Calculations on Cd(OH)Cl (cadmium hydroxide chloride) (P63mc) with the Bethe-Salpeter equation (on r2SCAN's bands) yield a Bethe-Salpeter binding energy Eb of the first singlet exciton of 0.377 eV and a ΔEST of 32.7 meV. Calculations on PdBrF (P21) with the Bethe-Salpeter equation (on r2SCAN's bands) yield a Bethe-Salpeter binding energy Eb of the first singlet exciton of 0.658 eV and a ΔEST of 395.3 meV. Calculations on AlLi2O2F (P-3m1) (gap: G0W0) with the Bethe-Salpeter equation (on r2SCAN's bands) yield a Bethe-Salpeter binding energy Eb of the first singlet exciton of 1.037 eV, a splitting between the lowest singlet and the lowest bright exciton of 0.000 meV, a splitting between the lowest singlet and the first non-dark singlet of 0.000 meV, a total oscillator strength of the lowest bright exciton of 9.87 per nm³, a polarization-maximized oscillator strength of the lowest bright excitonic transition of 14.8 per nm³ and a ΔEST of 208.6 meV. With the Bethe-Salpeter equation (on r2SCAN's bands), we obtain for CsSbO2 (C2/c) a Bethe-Salpeter binding energy Eb of the first singlet exciton of 0.914 eV, a splitting between the lowest singlet and the lowest bright exciton of 465 meV, a total oscillator strength of the lowest bright exciton of 0.21 per nm³, a polarization-maximized oscillator strength of the lowest bright excitonic transition of 0.6 per nm³ and a ΔEST of 485.9 meV. With the Bethe-Salpeter equation (on r2SCAN's bands), we obtain for YSbBr6 (R3) a Bethe-Salpeter binding energy Eb of the first singlet exciton of 0.818 eV, a splitting between the lowest singlet and the lowest bright exciton of 0.000 meV, a total oscillator strength of the lowest bright exciton of 5.79 per nm³, a polarization-maximized oscillator strength of the lowest bright excitonic transition of 8.7 per nm³ and a ΔEST of 864.3 meV. With the Bethe-Salpeter equation (on r2SCAN's bands), we obtain for WOCl4 (tungsten tetrachloride oxide) (I4) a Bethe-Salpeter binding energy Eb of the first singlet exciton of 1.319 eV, a splitting between the lowest singlet and the lowest bright exciton of 195 meV, a total oscillator strength of the lowest bright exciton of 1.99 per nm³ and a ΔEST of 844.1 meV. Calculations on Mg2NF (I41/amd) with the Bethe-Salpeter equation (on r2SCAN's bands) yield a Bethe-Salpeter binding energy Eb of the first singlet exciton of 0.372 eV, a splitting between the lowest singlet and the lowest bright exciton of 0.000 meV, a total oscillator strength of the lowest bright exciton of 0.67 per nm³, a polarization-maximized oscillator strength of the lowest bright excitonic transition of 2.0 per nm³ and a ΔEST of 51.5 meV. Calculations on CsRbH2 (P4/mmm) with the Bethe-Salpeter equation (on r2SCAN's bands) yield a Bethe-Salpeter binding energy Eb of the first singlet exciton of 0.488 eV, a splitting between the lowest singlet and the lowest bright exciton of 0.000 meV, a total oscillator strength of the lowest bright exciton of 2.63 per nm³, a polarization-maximized oscillator strength of the lowest bright excitonic transition of 7.9 per nm³ and a ΔEST of 288.0 meV. Calculations on SiB3N3H4 (Cm) with the Bethe-Salpeter equation (on r2SCAN's bands) yield a Bethe-Salpeter binding energy Eb of the first singlet exciton of 1.170 eV, a splitting between the lowest singlet and the lowest bright exciton of 0.000 meV, a splitting between the lowest singlet and the first non-dark singlet of 0.000 meV, a total oscillator strength of the lowest bright exciton of 5.72 per nm³, a polarization-maximized oscillator strength of the lowest bright excitonic transition of 17.1 per nm³ and a ΔEST of 107.9 meV. Calculations on Ba2AcSbO6 (R-3) with the Bethe-Salpeter equation (on r2SCAN's bands) yield a Bethe-Salpeter binding energy Eb of the first singlet exciton of 0.689 eV, a splitting between the lowest singlet and the lowest bright exciton of 448 meV, a total oscillator strength of the lowest bright exciton of 4.44 per nm³, a polarization-maximized oscillator strength of the lowest bright excitonic transition of 6.7 per nm³ and a ΔEST of 237.1 meV. With the Bethe-Salpeter equation (on r2SCAN's bands), we obtain for GaNH3F3 (Aem2) a Bethe-Salpeter binding energy Eb of the first singlet exciton of 1.195 eV and a ΔEST of 520.7 meV. Calculations on In2Tl3F7 (P312) with the Bethe-Salpeter equation (on r2SCAN's bands) yield a Bethe-Salpeter binding energy Eb of the first singlet exciton of 0.497 eV, a splitting between the lowest singlet and the lowest bright exciton of 0.000 meV, a splitting between the lowest singlet and the first non-dark singlet of 0.000 meV, a total oscillator strength of the lowest bright exciton of 0.82 per nm³, a polarization-maximized oscillator strength of the lowest bright excitonic transition of 2.5 per nm³ and a ΔEST of 791.6 meV.